3R-cuprous aluminate was studied in r2SCAN0, where its calculated band gap equals 4.51 eV.